Computed values

two H atoms trapped in an O vacancy in low-density amorphous InGaZnO4 (ρ = 5.24 g/cm³); HSE06 (relaxed in HSE06) (remark: a learned potential made the glass; not checked against measurements); standard deviation of the per-H reaction energy for H uptake by the vacancy from H2 gas across sites, charge state 0 when empty, 0 when filled, EF at the conduction band minimum: 0.20 eV; standard deviation of the per-H reaction energy for H uptake by the vacancy from H2 gas across sites, charge state +2 when empty, 0 when filled, EF at the conduction band minimum: 0.27 eV
V_O+H complex in a-InZnO with In:Zn = 1:3; HSE06 (relaxed in HSE06) (remark: a learned potential made the glass; not checked against measurements); standard deviation of the per-H reaction energy for H uptake by the vacancy from H2 gas across sites, charge state 0 when empty, +1 when filled, EF at the conduction band minimum: 0.28 eV; standard deviation of the per-H reaction energy for H uptake by the vacancy from H2 gas across sites, charge state +2 when empty, +1 when filled, EF at the conduction band minimum: 0.39 eV
V_O+H complex in a-InGaO with In:Ga = 2:1; DD-PBE0 (remark: a learned potential made the glass; not checked against measurements); standard deviation of the per-H reaction energy for H uptake by the vacancy from H2 gas across sites, charge state 0 when empty, +1 when filled, EF at the conduction band minimum: 0.22 eV; standard deviation of the per-H reaction energy for H uptake by the vacancy from H2 gas across sites, charge state +2 when empty, +1 when filled, EF at the conduction band minimum: 0.53 eV
an O vacancy holding one H in amorphous In-Ga-Zn oxide (In:Ga:Zn = 1:1:4); HISS (remark: a learned potential made the glass; not checked against measurements); standard deviation of the per-H reaction energy for H uptake by the vacancy from H2 gas across sites, charge state 0 when empty, +1 when filled, EF at the conduction band minimum: 0.23 eV; standard deviation of the per-H reaction energy for H uptake by the vacancy from H2 gas across sites, charge state +2 when empty, +1 when filled, EF at the conduction band minimum: 0.32 eV
doubly H-occupied O vacancy in amorphous indium gallium zinc oxide (In:Ga:Zn = 2:3:1); DD-PBE0 (remark: a learned potential made the glass; not checked against measurements); standard deviation of the per-H reaction energy for H uptake by the vacancy from H2 gas across sites, charge state 0 when empty, 0 when filled, EF at the conduction band minimum: 0.18 eV; standard deviation of the per-H reaction energy for H uptake by the vacancy from H2 gas across sites, charge state +2 when empty, 0 when filled, EF at the conduction band minimum: 0.44 eV
O vacancy occupied by a single H atom in amorphous In-Ga-Zn-O (In:Ga:Zn = 2:1:3); DD-PBE0 (remark: a learned potential made the glass; not checked against measurements); standard deviation of the per-H reaction energy for H uptake by the vacancy from H2 gas across sites, charge state 0 when empty, +1 when filled, EF at the conduction band minimum: 0.46 eV; standard deviation of the per-H reaction energy for H uptake by the vacancy from H2 gas across sites, charge state +2 when empty, +1 when filled, EF at the conduction band minimum: 0.44 eV
O vacancy with two H inside, in amorphous InZnO (cation ratio In:Zn = 1:1); DD-PBE0 (remark: a learned potential made the glass; not checked against measurements); standard deviation of the per-H reaction energy for H uptake by the vacancy from H2 gas across sites, charge state 0 when empty, 0 when filled, EF at the conduction band minimum: 0.14 eV; standard deviation of the per-H reaction energy for H uptake by the vacancy from H2 gas across sites, charge state +2 when empty, 0 when filled, EF at the conduction band minimum: 0.26 eV
O vacancy occupied by a single H atom in amorphous In-Ga-Zn-O (In:Ga:Zn = 5:1:3); HISS (remark: a learned potential made the glass; not checked against measurements); standard deviation of the per-H reaction energy for H uptake by the vacancy from H2 gas across sites, charge state 0 when empty, +1 when filled, EF at the conduction band minimum: 0.38 eV; standard deviation of the per-H reaction energy for H uptake by the vacancy from H2 gas across sites, charge state +2 when empty, +1 when filled, EF at the conduction band minimum: 0.27 eV
doubly H-occupied O vacancy in amorphous indium gallium zinc oxide (In:Ga:Zn = 1:1:2); DFT (r2SCAN) (remark: a learned potential made the glass; not checked against measurements); standard deviation of the per-H reaction energy for H uptake by the vacancy from H2 gas across sites, charge state 0 when empty, 0 when filled, EF at the conduction band minimum: 0.16 eV; standard deviation of the per-H reaction energy for H uptake by the vacancy from H2 gas across sites, charge state +2 when empty, 0 when filled, EF at the conduction band minimum: 0.24 eV
O vacancy with two H inside, in amorphous InGaO (cation ratio In:Ga = 1:5); HSE06 (relaxed in HSE06) (remark: a learned potential made the glass; not checked against measurements); standard deviation of the per-H reaction energy for H uptake by the vacancy from H2 gas across sites, charge state 0 when empty, 0 when filled, EF at the conduction band minimum: 0.09 eV; standard deviation of the per-H reaction energy for H uptake by the vacancy from H2 gas across sites, charge state +2 when empty, 0 when filled, EF at the conduction band minimum: 0.42 eV
an O vacancy holding one H in amorphous In-Zn oxide (In:Zn = 5:1); HSE06 (relaxed in HSE06) (remark: a learned potential made the glass; not checked against measurements); standard deviation of the per-H reaction energy for H uptake by the vacancy from H2 gas across sites, charge state +2 when empty, +1 when filled, EF at the conduction band minimum: 0.51 eV; standard deviation of the per-H reaction energy for H uptake by the vacancy from H2 gas across sites, charge state 0 when empty, +1 when filled, EF at the conduction band minimum: 0.60 eV
doubly H-occupied O vacancy in amorphous indium gallium zinc oxide (In:Ga:Zn = 1:3:6); HSE06 (relaxed in HSE06) (remark: a learned potential made the glass; not checked against measurements); standard deviation of the per-H reaction energy for H uptake by the vacancy from H2 gas across sites, charge state 0 when empty, 0 when filled, EF at the conduction band minimum: 0.24 eV; standard deviation of the per-H reaction energy for H uptake by the vacancy from H2 gas across sites, charge state +2 when empty, 0 when filled, EF at the conduction band minimum: 0.27 eV
an O vacancy holding two H in amorphous In-Ga-Zn oxide (In:Ga:Zn = 5:1:6); HISS (remark: a learned potential made the glass; not checked against measurements); standard deviation of the per-H reaction energy for H uptake by the vacancy from H2 gas across sites, charge state 0 when empty, 0 when filled, EF at the conduction band minimum: 0.24 eV; standard deviation of the per-H reaction energy for H uptake by the vacancy from H2 gas across sites, charge state +2 when empty, 0 when filled, EF at the conduction band minimum: 0.23 eV
O vacancy occupied by a single H atom in amorphous In-Ga-Zn-O (In:Ga:Zn = 1:3:2); HSE06 (relaxed in HSE06) (remark: a learned potential made the glass; not checked against measurements); standard deviation of the per-H reaction energy for H uptake by the vacancy from H2 gas across sites, charge state 0 when empty, +1 when filled, EF at the conduction band minimum: 0.50 eV; standard deviation of the per-H reaction energy for H uptake by the vacancy from H2 gas across sites, charge state +2 when empty, +1 when filled, EF at the conduction band minimum: 0.58 eV
O vacancy occupied by a single H atom in amorphous In-Ga-Zn-O (In:Ga:Zn = 2:1:1); DFT (r2SCAN) (remark: a learned potential made the glass; not checked against measurements); standard deviation of the per-H reaction energy for H uptake by the vacancy from H2 gas across sites, charge state 0 when empty, +1 when filled, EF at the conduction band minimum: 0.29 eV; standard deviation of the per-H reaction energy for H uptake by the vacancy from H2 gas across sites, charge state +2 when empty, +1 when filled, EF at the conduction band minimum: 0.38 eV
doubly H-occupied O vacancy in amorphous indium gallium zinc oxide (In:Ga:Zn = 3:1:1); hybrid DFT (HSE06) (remark: a learned potential made the glass; not checked against measurements); standard deviation of the per-H reaction energy for H uptake by the vacancy from H2 gas across sites, charge state 0 when empty, 0 when filled, EF at the conduction band minimum: 0.19 eV; standard deviation of the per-H reaction energy for H uptake by the vacancy from H2 gas across sites, charge state +2 when empty, 0 when filled, EF at the conduction band minimum: 0.38 eV
an O vacancy holding two H in amorphous In-Ga-Zn oxide (In:Ga:Zn = 4:1:1); HSE06 (relaxed in HSE06) (remark: a learned potential made the glass; not checked against measurements); standard deviation of the per-H reaction energy for H uptake by the vacancy from H2 gas across sites, charge state +2 when empty, 0 when filled, EF at the conduction band minimum: 0.33 eV
O vacancy occupied by a single H atom in amorphous In-Ga-Zn-O (In:Ga:Zn = 4:2:3); HISS (remark: a learned potential made the glass; not checked against measurements); standard deviation of the per-H reaction energy for H uptake by the vacancy from H2 gas across sites, charge state 0 when empty, +1 when filled, EF at the conduction band minimum: 0.37 eV; standard deviation of the per-H reaction energy for H uptake by the vacancy from H2 gas across sites, charge state +2 when empty, +1 when filled, EF at the conduction band minimum: 0.36 eV
doubly H-occupied O vacancy in amorphous indium gallium zinc oxide (In:Ga:Zn = 3:2:1); DFT (r2SCAN) (remark: a learned potential made the glass; not checked against measurements); standard deviation of the per-H reaction energy for H uptake by the vacancy from H2 gas across sites, charge state 0 when empty, 0 when filled, EF at the conduction band minimum: 0.23 eV; standard deviation of the per-H reaction energy for H uptake by the vacancy from H2 gas across sites, charge state +2 when empty, 0 when filled, EF at the conduction band minimum: 0.27 eV